Calculated properties

## orthorhombic La2Pt2SiGe3 (space group Amm2), +3% [001] uniaxial strain
r²SCAN results
mean density of states in a window of roughly ±0.2 eV centred on E_F: 0.346 states/eV per atom
uniaxial stress (tension positive): 3.148 GPa

## hexagonal YSi2, +1.12% shear deformation between [1-100] and [11-20]
HSE06 results
mean density of states in a window of roughly ±0.2 eV centred on E_F: 0.544 states/eV per atom
average electron speed at the Fermi level: 7.351 10⁵ m/s